{"compound": "Co3PdNi4", "space_group": "Pmm2", "system": "manganese-on-cobalt substitution (next to 6 Co, 2 Ni and 4 Pd), on 1 of 12 sublattice sites", "method": "r²SCAN", "substitution energy [eV]": -0.5}
{"compound": "Pb3SnSe2Te2", "space_group": "R3m", "system": "antimony-on-tellurium substitution (next to 6 Pb), on 1 of 8 sublattice sites", "method": "MS1", "remark": "doubtful: it includes the strain energy of another functional's geometry", "substitution energy [eV]": 1.2}